Calculated properties

Formula & Space group & Case & Functional & Size of cubic forces relative to harmonic forces in per cent for classical thermal motion & Four-phonon share of heat-carrying phonon scattering in per cent & off-diagonal contribution to lattice thermal conductivity in percent \\
\hline
VBr$_{3}$ & #2 & 600 K & r2SCAN+U+rVV10 & 29 & 17 & 14 \\
Rb$_{2}$Ni$_{3}$S$_{4}$ & #69 & 600 K & r²SCAN & 29 & 23 & 9 \\
MgPdF$_{6}$ & #163 & 600 K & r²SCAN & 23 & 13 & 15 \\
AgAsO$_{4}$ & #15 & 300 K & r²SCAN & 16 & 17 & 3 \\
MnSnO$_{4}$ & #65 & 300 K & r2SCAN+U & 13 & 5 & 1 \\
La$_{2}$CrO$_{2}$Se$_{2}$ & #2 & 600 K & r²SCAN & 25 & 24 & 14 \\
ordered GeTe$_{0.5}$Se$_{0.5}$ & #6 & 300 K & r2SCAN+rVV10 & 23 & 9 & 4 \\
CaCd$_{2}$As$_{2}$ & #164 & 300 K & r²SCAN & 23 & 8 & 6 \\
Fe$_{2}$Al$_{3}$Si$_{3}$ & #14 & 600 K & r²SCAN & 20 & 19 & 58 \\
Mn$_{3}$Nb$_{6}$O$_{11}$ & #164 & 600 K & r2SCAN+U & 19 & 7 & 8 \\
VSe$_{4}$ & #15 & 600 K & r2SCAN+rVV10 & 27 & 15 & 11 \\
Ba2ZnMoO6 & Fm-3m & at 600 K & r²SCAN & 22 & 19 & 24 \\
LaMoO4 & Cmcm & at 300 K & r2SCAN+U & 16 & 6 & 7 \\
CaMnSn & #129 & 300 K & r²SCAN & 19 & 7 & 2 \\
pyrochlore Lu$_{2}$Ru$_{2}$O$_{7}$ & - & 300 K & r²SCAN & 14 & 12 & 14 \\
Ba$_{2}$MnTe$_{3}$ & #62 & 300 K & r2SCAN+rVV10 & 22 & 9 & 10 \\
In$_{2}$SnO$_{5}$ & #62 & 300 K & r²SCAN & 14 & 17 & 32 \\
ZnAlPSe & #160 & 300 K & r²SCAN & 18 & 12 & 0.00 \\
BaHfO9Si3 & P-6c2 & at 300 K & r²SCAN & 14 & 7 & 11 \\
Ca4BiNTe & Cmcm & at 600 K & r2SCAN+rVV10 & 22 & 11 & 12 \\
Ba$_{4}$MgSi$_{2}$N$_{6}$ & #70 & 600 K & r²SCAN & 21 & 19 & 25 \\
Mg$_{2}$ZnSb$_{2}$ & #72 & 300 K & r²SCAN & 26 & 14 & 15 \\
PbZrS$_{3}$ & #62 & 300 K & r²SCAN & 18 & 17 & 13 \\
Zn$_{3}$GaRhO$_{6}$ & #160 & 600 K & r²SCAN & 24 & 15 & 3 \\